DD-RSH-CAM run on zinc-blende GeSi (space group No. 216), nitrogen interstitial (remark: a lower state may be missing; this method missed its lab check) finished: (1+/0) charge transition level above the VBM = 0.33 eV, donor ionization energy (1+/0) = 0.68 eV, acceptor ionization energy (0/1-) = 0.59 eV, (0/1-) charge transition level below the CBM = 0.41 eV
RPBE//rev-vdW-DF2 run on dissociation of adsorbed CH3CHCH2 into adsorbed CH3CHCH and H on Ni(111) (remark: not checked against measurements) finished: energy of reaction with all species adsorbed separately = 0.00 eV
LAK on r²SCAN geometries run on Ga2O3 with an amorphous structure, O vacancy (charge +1; the missing O was bonded to 2 Ga; nearest metals Ga at 1.9 Å, Ga at 2.9 Å, Ga at 3.1 Å, Ga at 3.4 Å and Ga at 3.5 Å) (remark: not checked against measurements; a learned potential made the glass; this form is never the stable one in HSE06) finished: rms width of the whole ESR spectrum from In, Ga and H hyperfine coupling = 194.9 mT, standard deviation of the full EPR spectrum due to In, Ga and H hyperfine splittings excluding the largest-contributing nucleus = 1.9 mT, normalized participation ratio of the spin density (~180-atom cell) = 0.016
r2SCAN run on low quartz (silica), mercury on the silicon site, M_tot = 1 μ_B at q = -1, M_tot = 0 μ_B at q = -2, metastable state at q = -2 (remark: such values missed their lab check) finished: emission FWHM at 0 K for electron capture in charge state -1 = 0.56 eV, emission FWHM at 0 K for hole capture in charge state -2 = 0.55 eV
DD-PBE0 on HSE06 geometries run on bixbyite indium oxide (space group No. 206), sulfur on the oxygen site, charge +3, spin 1/2, about C1 symmetry, nucleus: O with 4 In at 2.20 to 2.26 Å, 2.78 Å from the atom with the most spin (remark: this charge is never the stable one) finished: a_iso(¹⁷O) = -19.1 MHz, anisotropic part b of the ¹⁷O hyperfine interaction (A∥ = a_iso + 2b) = -21.4 MHz, oxygen-17 quadrupole coupling constant (QCC) = -1.98 MHz, Voronoi atomic spin population ρ = 0.129 electrons
RPBE run on CaSi2 (calcium disilicide) (space group No. 166), Ca_Si-V_Si pair (remark: the same calculation in r2SCAN missed its lab check on diffusion in compounds; a lower path may exist; may not be converged with the cell's size) finished: Em along c = 3.99 eV, activation energy for diffusion along c (formation + migration), stoichiometric crystal at 300 °C = 6.43 eV
ωB97M-V//ωB97X-D3(BJ) run on gaseous MoCp(CO), name: carbonyl(cyclopentadienyl)molybdenum (remark: a ground state's spin is unsure) finished: ground-state 2S + 1 value = 2
LDA run on wz-GaN:Sr,Hf with 4.17% Sr and 4.17% Hf as percentages of all cation sites, fully relaxed Ga44Sr2Hf2N48 supercell, one special quasi-random structure (remark: not checked against measurements) finished: static relative permittivity εr normal to c at constant strain = 10.28, c-axis static dielectric constant, strain-clamped = 11.74
optB88-vdW//rev-vdW-DF2 run on overlayer of SiH on Si-terminated NbSi2(10-12), lateral cell area: 1.53 nm² (remark: not checked against measurements; the surface itself rearranges; at best metastable in rev-vdW-DF2) finished: adlayer formation energy per adsorbate at 15.0/nm², with gaseous SiH4 and H2 as reference states = 0.06 eV
r²SCAN+rVV10 run on free-standing (101)-oriented film of polar orthorhombic HfO2 (Pmn21, 5 cation layers thick), indexed using lattice constants 3.4 × 5.1 × 3.8 Å, uncoated, each face named for its polarity prior to relaxation (remark: not checked against measurements; the film left that phase as it relaxed, and what it became depends on the search) finished: slab energy in excess of the bulk crystal divided by the total area of both surfaces = 1.773 J/m^2, energy above the bulk monoclinic (P21/c) polymorph = 688.3 meV per cation, vacuum-level shift on going from the negatively to the positively polarised face = -0.04 eV
transition-state theory on r²SCAN-D4//PBE0-D3(BJ) run on gas-phase reaction Ti(OMe)4 + NH3 → Ti(NH2)(OMe)3 + MeOH (remark: not checked against measurements; the saddle lies below the separated products; the barrier from the reactants' complex may be much higher) finished: log10 of the reaction frequency per molecule (s⁻¹) in 100 Pa of co-reactant at 200 °C = -3.1, log10 of the reaction frequency per molecule (s⁻¹) in 100 Pa of co-reactant at 300 °C = -2.1, log10 of the reaction frequency per molecule (s⁻¹) in 100 Pa of co-reactant at 400 °C = -1.4
dielectric-dependent r²SCAN hybrid on r²SCAN geometries run on AlP (space group F-43m), perfect screw dislocation, Burgers vector 1/2⟨110⟩, line along ⟨110⟩, core structure: glide set, reconstructed with a double period, dipole array with cores 19 Å apart (remark: not checked against measurements) finished: E/L (core + elastic) = 0.947 eV/Å
HSE06 run on α-tin monoxide (space group No. 129), phosphorus interstitial (remark: a further charge may be stable; a lower state may be missing; this method missed its lab check) finished: q_max (stable charge states) = 0.00 e, q_min (lowest stable charge state) = -1 e
r2SCAN run on wurtzite gallium nitride (space group No. 186), phosphorus on the nitrogen site adjacent to interstitial nitrogen, in the q = -1 charge state (remark: such values missed their lab check) finished: initial-state N 1s core-level shift ΔEB with respect to the perfect crystal for the atom at 3.6 Å from the defect centre = -0.55 eV, initial-state N 1s core-level shift ΔEB with respect to the perfect crystal for the atom at 3.7 Å from the defect centre = -0.40 eV, initial-state N 1s core-level shift ΔEB with respect to the perfect crystal for the atom at 4.7 Å from the defect centre = -0.50 eV
r2SCAN run on ReBe2 (space group No. 194) (remark: not checked against measurements) finished: product of bulk resistivity and electron mean free path for current along a, with constant mean free path = 11.1 ×10⁻¹⁶ Ω m², ρ₀λ product along c (constant mean free path approximation) = 7.46 ×10⁻¹⁶ Ω m², direction-averaged ρ₀λ product (constant mean free path approximation) = 9.55 ×10⁻¹⁶ Ω m²
ωB97X-D3(BJ) run on gaseous SnCl2(NEt2), name: dichloro(diethylamido)tin finished: zero-point energy = 3.832 eV
CCSD(T)//ωB97X-D3(BJ) run on Br⁻ + ZrBr2⁺ ion-pair channel of gas-phase ZrBr3 under electron impact (remark: not checked against measurements) finished: thermodynamic threshold (T = 0 K) = 8.49 eV
ωB97M-V//ωB97X-D3(BJ) run on gaseous ZnCl(NSi2H6), name: chloro(disilylamido)zinc finished: N(2p) character of the hole left by vertical ionisation = 69 %, H(1s) character of the hole left by vertical ionisation = 26 %, root-mean-square radius of the orbital emptied on vertical ionisation = 1.8 angstrom
ωB97X-D3(BJ) run on gaseous TaF5(CO)⁻, doublet, anion of: carbonylpentafluorotantalum finished: Hirshfeld partial charge on tantalum = 0.65 e, least positive Hirshfeld charge at a single F center = -0.32 e, maximum F partial atomic charge (Hirshfeld) = -0.27 e, Hirshfeld fragment charge of CO = -0.18 e, integrated spin density on the Ta atom (Hirshfeld partitioning) = 0.37, lowest Hirshfeld atomic spin density among the F atoms = 0.01
r²SCAN on r²SCAN+rVV10 geometries run on 2×1-reconstructed Si(100) slab with both atoms of every dimer singly Cl-terminated, N atom (bonded to 3 C; one of 2 alike) of intact adsorbed 1,3-dimethylimidazol-2-ylidene, adsorbed at a surface density of 0.85 × 10¹⁴ per cm² (remark: a bond of the surface opens) finished: net Bader charge of the nitrogen atom in the ground state = -1.32 e, range of initial-state N 1s core-level shifts among like atoms (max − min) = 0.13 eV
rev-vdW-DF2 run on Mo in place of one Al atom in the top plane of the Al/Ir-terminated IrAl(110) surface finished: height of Mo relative to the top atomic plane of the clean surface = -0.08 angstrom, distance of Mo from the ideal lattice position = 0.08 angstrom, distance between Mo and the closest Ir atom = 2.62 angstrom, distance between Mo and the closest Al atom = 2.99 angstrom, Bader effective charge of Mo = 0.89 e, maximum displacement of the host atoms = 0.13 angstrom
r2SCAN run on germanium-I, silicon substitutional adjacent to the fluorine interstitial, at the measured lattice, charge +1, atom: Si with 1 F at 1.69 Å and 3 Ge at 2.38 Å, part of the defect finished: net Bader charge on Si in the ground state = 0.87 e
scalar-relativistic ωB97M-V run on selenium–platinum neutral-atom pair in isolation, state: lowest found, energy reference: free atoms (remark: not checked against measurements; lacks spin-orbit coupling, which matters here) finished: pair potential V(r) at r = 1.1 Å = 130.8 eV, pair potential V(r) at r = 1.2 Å = 80.16 eV, pair potential V(r) at r = 1.3 Å = 48.58 eV, pair potential V(r) at r = 1.4 Å = 28.65 eV, pair potential V(r) at r = 1.5 Å = 15.97 eV, pair potential V(r) at r = 1.6 Å = 7.903 eV
ωB97M-V//PBE0-D3(BJ) run on the gas-phase reaction [In(NHtBu)3]2 → 2 In(NHtBu)3 (remark: not checked against measurements) finished: ΔH_diss(298 K) = 216.2 kJ/mol, Gibbs free energy of reaction at 298 K and 1 bar = 140 kJ/mol, Gibbs free energy of reaction at 500 K and 1 bar = 87 kJ/mol, Gibbs free energy of reaction at 700 K and 1 bar = 35 kJ/mol